First-principles data

Formula; Symmetry; Theory; Elastic Debye temperature [K]
Nb4Mo3Ru; Pmmm; HSE06; 411.9
tetragonal BaMgAsCl; P4/nmm; HSE06; 242.8
orthorhombic CuSbS; Pmn21; HSE06; 222.3
monoclinic Sr3Mg2As4; C2/m; PET-OMat-S (machine-learned potential); 275.7
rhombohedral Sr2AsBr; R-3m; PBEsol; 217.4
TaV2C; Cmcm; HSE06; 597.4
RbGeP; R3m; PBEsol; 282.4
rhombohedral RbCoF6; R-3m; PBEsol; 177.2